## Ag2SnSSe2 (space group Cmc21)
HSE06 hybrid DFT results
theoretical minimum vertical band gap: 0.959 eV

## CuCoSnSe4 (space group Imma)
r2SCAN meta-GGA results
bulk elastic modulus: 79 GPa

## triclinic K2MgZrSe3S (space group No. 1)
SCAN+rVV10 results
electron effective mass: 0.57 mₑ

## rhombohedral Rh3Co2 (space group No. 166)
PBEsol+DMFT results
max. long-lived d moment (PM state): 0.954 Bohr magnetons
largest instantaneous d-shell magnetic moment: 1.709 Bohr magnetons
ratio of the quasiparticle effective mass to the band mass: 2.041

## tetragonal Zr2MoGe2 (space group No. 127), +3% (100) biaxial strain, out-of-plane dimension fixed
WC results
remark: doubtful: the k-mesh, or the interpolation on it, may be too coarse
N(E) within ~0.2 eV of EF: 0.350 states/eV per atom

## Zn8SeTe7 (space group Fmm2)
MACE-MPA-0 (machine-learned potential) results
wavenumber of the lowest-lying optical phonon at the Brillouin zone centre (negative if imaginary): 47.81 cm^-1

## HfNbS4 (space group C2/m)
rev-vdW-DF2 results
N(E) within ~0.2 eV of EF: 0.402 states/eV per atom

## UPt2Si2 (space group I4/mmm)
HSE12 results
theoretical energy band gap: 0.00 eV
measured: UPt2Si2 (CaBe2Ge2 type, P4/nmm): band gap = 0 eV (a metal, no gap)

## tetragonal W4Mo3 (space group No. 139), uniaxially strained by -1% along [110]
PET-MAD-S 1.6 (machine-learned potential) results
strain-induced change in total energy: 1.435 meV/atom
axial stress under uniaxial loading (tensile positive): -2.835 GPa

## tetragonal Fe2Ni9Pb (space group No. 123), at the lattice parameters of Fe2Ni9Ge
WC results
total magnetic moment per atom: 0.82 μB per atom

## V2Se3SH2 (space group R3m)
rev-vdW-DF2 results
reciprocal of the direction-averaged inverse hole effective mass: 2.451 mₑ
total-energy difference E − E(ordered Pm): -1.635 meV/atom

## tetragonal ordered SrPt2Sn0.5Ge0.5Si (space group No. 115), at 4 GPa
optB88-vdW results
N(E) within ~0.2 eV of EF: 0.416 states/eV per atom

## monoclinic MgPbSn2Se4 (space group No. 10)
r2SCAN meta-GGA results
formation energy from the elements: -0.68 eV/atom

## tetragonal CrSi2 (space group No. 123)
DFT (PBEsol) results
remark: not the ground state
elastic tensor component C13: 125.0 GPa
elastic tensor component C33: 273.2 GPa
elastic tensor component C44: 117.7 GPa
VRH Poisson's ratio: 0.275
longitudinal acoustic velocity (polycrystalline average): 7.776 km/s
aggregate shear-wave velocity VS: 4.332 km/s
measured: CrSi2 (P6222): Poisson's ratio = 0.18

## orthorhombic La2Al2Ge (space group No. 63)
MS1 results
remark: doubtful: it includes the strain energy of another functional's geometry
formation energy from the elements: -0.69 eV/atom

## trigonal ordered PbSn2Se2.5Te0.5 (space group No. 156)
PET-OMAD-S (machine-learned potential) results
formation energy from the elements: -0.44 eV/atom

## cubic MnPt2Li (space group No. 225)
DFT (PBEsol) results
remark: not the ground state
bulk elastic modulus: 156 GPa

## rhombohedral ordered In0.625Ga0.375As0.625Sb0.375 (space group No. 160), +2.4% biaxial strain parallel to (0001)
DFT (PBEsol) results
volume: 29.5 Å³ per atom

## Nb6Mo5Al (space group Immm)
r2SCAN meta-GGA results
lattice parameter a: 4.533 Å
b-axis length: 6.475 Å
lattice constant c: 13.67 Å
crystal density: 8.805 g/cm³
mean nearest-neighbour (NN) spacing: 2.764 Å

## monoclinic Co2Ni2CuRu2 (space group No. 6)
r2SCAN meta-GGA results
volume: 11.9 Å³ per atom

## monoclinic AgSbS16F6 (space group No. 15)
r²SCAN+D3(BJ)-ATM results
remark: doubtful
reciprocal of the direction-averaged inverse hole effective mass: 3.360 mₑ

## rhombohedral NaBiTi2O6 (space group No. 146), +2.4% biaxial strain parallel to (0001)
PBEsol+U results
remark: doubtful
reciprocal of the direction-averaged inverse hole effective mass: 2.247 mₑ

## tetragonal YPt3Ge (space group No. 99)
r²SCAN+rVV10 results
theoretical energy band gap: 0.00 eV

## FePtO3 (space group Cmmm)
DFT (PBEsol) results
N(E) within ~0.2 eV of EF: 0.575 states/eV per atom
spin polarization ratio near the Fermi energy: -93.16 %
largest single-site spin moment (m_max): 3.688 Bohr magnetons

## tetragonal Ba3ZnAs2O (space group No. 123), at 1 GPa
r2SCAN meta-GGA results
onset of the high-absorption region (α ≥ 10/μm): 1.934 eV
power reflection coefficient at 589 nm: 23.98 %
n at 589 nm: 2.798
extinction coefficient k at 589 nm: 0.546
n at 193 nm: 1.576
extinction coefficient k at 193 nm: 1.664

## triclinic C16H4Cl4N4 (space group No. 2), -0.5% biaxial strain parallel to (010)
PBEsol0 results
theoretical energy band gap: 2.95 eV

## orthorhombic ZnInGaO4 (space group No. 74)
r2SCAN meta-GGA results
formation energy from the elements: -1.88 eV/atom

## rhombohedral Nb2V3Fe (space group No. 166), +0.8% biaxial strain parallel to (0001)
DFT (PBEsol) results
N(E) within ~0.2 eV of EF: 0.932 states/eV per atom
strain-induced change in total energy: 1.382 meV/atom
mean biaxial stress (tension positive): 2.090 GPa

## monoclinic Zr4PbSiN2 (space group No. 10), at the lattice parameters of Ti4PbSiN2
PET-OMAD-S (machine-learned potential) results
Hill-averaged shear modulus GH: 85.00 GPa
Hill-averaged Young's modulus: 233.9 GPa
VRH Poisson's ratio: 0.376
longitudinal acoustic velocity (polycrystalline average): 6.657 km/s
aggregate shear-wave velocity VS: 2.970 km/s
Debye temperature from elastic wave velocities: 418.7 K

## monoclinic C7H4BrNO (space group No. 4)
GW (G0W0 from PBEsol) results
theoretical energy band gap: 5.00 eV

## Ca2MgTl4Al2 (space group P-1), P-1 order with 33% unlike pairs
BEEF-vdW results
N(E) within ~0.4 eV of EF: 0.409 states/eV per atom

## ZrNi4Zn2Ge (space group P4/mmm)
r2SCAN meta-GGA results
formation energy from the elements: -0.27 eV/atom